Simulation summary

formula; symmetry; theory; theoretical band gap [eV]
Al1 S1 Sb1 Zn1; R3m, #160; r2SCANh; 0.71